## NbW3Se8 (space group Pmm2)
optB88-vdW results
volume: 21.8 Å³ per atom

## Bh CoPt (space group P-6m2), on the lattice of CoAg
DFT-PBEsol results
net magnetic moment: 1.10 μB per atom
measured: unstrained CoPt (CuAu type, P4/mmm): saturation moment per atom 1 μB (0 K, ordered state)